{"compound": "CdZn₄Se₄S", "space_group": "Imm2, No. 44", "system": "valence-band holes", "method": "r2SCAN+SOC", "highest power factor normalised by the relaxation time at 300 K [×10¹⁰ W/(m K² s)]": 7.1, "highest power factor normalised by the relaxation time at 600 K [×10¹⁰ W/(m K² s)]": 25, "highest power factor normalised by the relaxation time at 900 K [×10¹⁰ W/(m K² s)]": 50}